DFT results

formula, case, theory, remark, Y 3d5/2 chemical shift referenced to the substrate's own Y 3d5/2 line [eV]
hydroxylated bixbyite Y2O3(111) surface with 3.1 bridging OH groups per nm², "surface Y atom (bonded to 6 O, and to Cl of the adsorbate; 1.6 Å below the adsorbate-free surface's top heavy atom) beside the adsorbed product of the step O-H* + HfCl4 → O-HfCl3* + HCl, adsorption density 0.52 nm⁻²", PBEsol ΔSCF on r2SCAN+rVV10 geometries, "its lab check passed, but had no case like this; the product may have lower forms; less sure for a transition metal in a compound", 0.17